Computed values

Crystal  Space group  System  Functional  Remark  Result
MgNa₂O₁₂Si₄Sn  P2/c  -  HSE06 hybrid DFT  -  bandgap calculated with spin–orbit coupling (SOC) 5.63 eV
(001) MoNb₂O₁₀Ti surface  P2₁  -  r2SCAN+rVV10  -  depth of the valence band maximum below the vacuum level in semilocal DFT 8.32 eV; E_vac − E_CBM (semilocal DFT) 6.58 eV
CuGaTe₄Zn₂  I4̄  -  r2SCAN meta-GGA  -  calculated energy band gap 0.94 eV
CdGe₂MgN₄  Pc  -  DD-RSH-CAM with spin-orbit coupling  -  calculated energy band gap 3.67 eV
Cu₂Mg₃  P4/mbm  -  r2SCAN meta-GGA  -  bulk modulus 65 GPa
BeSe₂Zn  Pca2₁  -  r2SCAN meta-GGA  -  mass per unit volume 4.87 g cm⁻³; energy relative to competing phases 19 meV atom⁻¹; cohesive energy (E_coh) 3.46 eV/atom
AsHfPSc  P6₃/mmc  -  RPBE  -  H adsorption energy (RPBE) -1.00 eV; RPBE-calculated adsorption energy E_ads for CO -2.44 eV
Mg5Ta4O15  P1  -  r2SCAN meta-GGA  -  bulk modulus 171 GPa
AlFe₃SbTa₂  Pnma  -  r2SCAN meta-GGA  -  magnetization M 0.00 μB per atom
CuIn₂PS₂  I4̄m2  -  r2SCAN meta-GGA  -  atomic volume 22.7 Å³/atom
AgGe₂₀Mg₁₉N₄₀  P1  -  r2SCAN meta-GGA  -  ΔHf -0.67 eV/atom
BBeIr₂Sr  I4mm  -  r2SCAN meta-GGA  -  magnetization M 0.00 μB per atom
C₃Mo₂W₂  Pmn2₁  treated as non-magnetic  r2SCAN meta-GGA  -  ΔHf -0.06 eV/atom
AcClO₄W  P2₁/c  -  r2SCAN meta-GGA  -  bulk modulus 65 GPa
HfNa₂Te₃  C2/c  -  r2SCAN+rVV10  -  mass per unit volume 5.75 g cm⁻³; energy relative to competing phases -49 meV atom⁻¹; cohesive energy (E_coh) 3.84 eV/atom
Cu16Cd7ZnSi8Te8S24  Cm  no spin  r2SCANh  -  calculated energy band gap 1.68 eV
CMo₂Nb₃Si₃  P6₃/mcm  -  r2SCAN meta-GGA  -  magnetization M 0.00 μB per atom
Mg6GeO8  Cmmm  -  HSE06 hybrid DFT  -  ΔHf -2.60 eV/atom
CsNaTe  P4/nmm  -  HSEsol  -  calculated energy band gap 2.83 eV
K2In2GeSe6  Cc  -  r2SCAN+rVV10  -  mass per unit volume 4.14 g cm⁻³; energy relative to competing phases 8 meV atom⁻¹; cohesive energy (E_coh) 3.36 eV/atom
(211) CaO₃ surface  Aea2  -  r2SCAN+rVV10  may be polar  surface formation energy 1.19 J/m2
O₅Rb₂Ti₂  P4/nmm  -  r2SCAN meta-GGA  -  mass per unit volume 3.89 g cm⁻³; cohesive energy (E_coh) 5.59 eV/atom
LiSc2Te4  Fd-3m  (100) surface  RPBE  -  RPBE-calculated adsorption energy E_ads for CO -0.48 eV; RPBE-calculated adsorption energy E_ads for COOH -0.19 eV; E_ads(CO) − E_ads(COOH) (RPBE) -0.29 eV
stannite Cu2ZnSiTe4  I-42m  (001) surface  r2SCAN meta-GGA  -  ionisation energy 4.66 eV